DFT results

Calculations on SiCl3N(CH3)2 adsorbed on Si-terminated hexagonal MoSi2(10-11) with detailed balance with unit sticking on optB88-vdW//rev-vdW-DF2 (remark: the same calculation in rev-vdW-DF2 missed its lab check on binding energies) yield a log10 of the rate constant for desorption in s⁻¹ at 200 °C of 9.5, a log10 of the rate constant for desorption in s⁻¹ at 300 °C of 10.8 and a log10 of the rate constant for desorption in s⁻¹ at 400 °C of 11.7.
With harmonic transition-state theory on RPBE//rev-vdW-DF2, we obtain for the reaction Cu(acac)2* → Cu(CH3C(O)CHC(CH2)O)(acac)* + H* on Cu(111) (acac: acetylacetonate) a log10 of the reverse reaction rate per site in s⁻¹ at unit coverages and 300 °C of 5.2 and a log10 of the fraction of gas-phase collisions with the surface that lead to reaction at 300 °C of -26.2.
With CCSD(T)//ωB97X-D3(BJ), we obtain for the dissociative attachment of a free electron to GeH2Cl2 (gas phase, products GeHCl2⁻ and H) (remark: not checked against measurements) a minimum energy thermochemically required for the reaction at 0 K of 0.45 eV.
Calculations on CH3N(C)CH3 adsorbed on Al/Rh-terminated RhAl(110) with rev-vdW-DF2 yield a nearest surface Rh distance from adsorbate C of 2.00 Å and a longest carbon-nitrogen bond length in the adsorbate of 1.47 Å.
With HSE06 on r2SCAN geometries, we obtain for a Ga atom (bonded to 5 O; 3.15 Å from the defect) at interstitial H (charge +1; as a hydroxyl; nearest metals Zn at 2.4 Å, Ga at 2.6 Å, Ga at 2.6 Å, Zn at 2.8 Å and Zn at 2.8 Å) in amorphous Ga-Zn oxide (Ga:Zn = 5:1) (remark: such values missed their lab check; a learned potential made the glass) a NQCC C_Q for Ga-71 of -16.6 MHz.
With DFT-PBEsol, we obtain for a 4-atom iridium nucleus on the clean TiN(100) surface (minimum-energy configuration found, non-reacted with the surface) (remark: the same calculation in r2SCAN+rVV10 missed its lab check) an E_b/n relative to isolated adatoms (positive = attractive) of 1.16 eV, an energy required to detach a single atom from the cluster onto the bare surface as an isolated adatom of 1.99 eV, an E_form per atom (vs. bulk metal) of 1.92 eV, an average binding energy per atom of the supported cluster, free-atom reference (positive = bound) of 6.46 eV and a dissociation energy into adsorbed 2-atom and 2-atom clusters of 2.31 eV.
Calculations on gaseous OSiMe3 (name: trimethylsiloxyl radical) with B2GP-PLYP-D3(BJ)//ωB97X-D3(BJ) yield an AEA of 2.96 eV.
With hybrid DFT (HSE06), we obtain for the (W_{Hf} + v_{Zr}) complex in HfO4Zr in Pc (chemically ordered alloy, most stable configuration at every charge state) (remark: not checked against measurements) an Ω_rel for q = -2 with E_F at the valence-band maximum of 6.9 Å^3, a defect relaxation volume in charge state -2 at E_F = E_CBM of 3.4 Å^3, a ∂E^f/∂ε_biax, (001) plane, tensile ε > 0, q = -2, E_F = VBM of -95 meV/% and a dE_f/dε (uniaxial stress ∥ [100], tensile ε > 0, q = -2, E_F = E_VBM) of -45 meV/%.